Simulation summary

## Pb2AsVO6 (space group Amm2)
SCAN results
remark: doubtful: it includes the strain energy of another functional's geometry
E_f: -1.77 eV atom⁻¹

## Hf4Fe7Ge6 (space group Im-3m)
DFT (PBE) results
E_f: -0.45 eV atom⁻¹

## HfReS2Se2 (space group P-6m2)
DFT (PBE) results
remark: doubtful: it includes the strain energy of another functional's geometry
E_f: -0.68 eV atom⁻¹

## KAu2BN2 (space group I4/mmm)
PBE+D3 results
remark: doubtful: it includes the strain energy of another functional's geometry
E_f: 0.39 eV atom⁻¹